DFT results

A two-dimensional crystal of VPtSe3Te [Pm] (2L) was studied in HSE03, where its maximum atom-resolved spin moment equals 1.420 μB.
Neutral Cu in an interstitial position in GaAl2P2As [Cm] (supercell size: 36 atoms, reference: pure elements) was studied in DFT-LDA (remark: doubtful: it includes the strain energy of another functional's geometry), where its defect formation enthalpy ΔH_f equals 1.7 eV.